First-principles data

According to r2SCAN+U, AgTaWO$_6$ (R3, No. 146) has a bulk modulus B$_0$ of 141 GPa.